Computed values

Within r2SCAN+rVV10, C6H17AsN2O5 in P-1 is found to have an energy of formation of -0.48 eV per atom.